Computed values

Within r2SCAN+rVV10, an unsupported 6-cation-layer HfO2 (010) slab cleaved from the antipolar Pbca phase (+1.5% biaxially strained bare slab, indexed to a 10.0 × 5.2 × 5.0 Å cell) (remark: not checked against measurements) is found to have a σxx of the identically strained bulk (x ∥ 5.12 Å in-plane lattice vector, tensile > 0) of 6.83 GPa, a σ22 for bulk material strained to match the film (axis 2 in-plane and perpendicular to the 5.12 Å cell edge, tension positive) of 6.29 GPa, a magnitude of the in-plane shear component of the bulk stress tensor at the same strain (x along the 5.12 Å cell vector) of 0.00 GPa, an in-plane surface stress τ in the direction of the 5.12 Å cell vector (positive in tension) of -5.13 N/m, a tension-positive surface stress at right angles to the cell's 5.12 Å side of -3.51 N/m and an abs. shear surface stress (along the 5.12 Å cell axis) of 1.45 N/m.